DFT (PBEsol) predicts that BeCaSSe in P3m1 has a theoretical energy band gap of 1.62 eV.
hybrid DFT (HSE06) gives the Ba-Cu-In compound BaCu₂In in No. 166 a theoretical energy band gap of 0.00 eV.